With r2SCAN+D3(BJ), we obtain for C$_{8}$H$_{6}$Br$_{4}$ (space group P$\bar{1}$) an effective mass of electrons of 2.76 m0.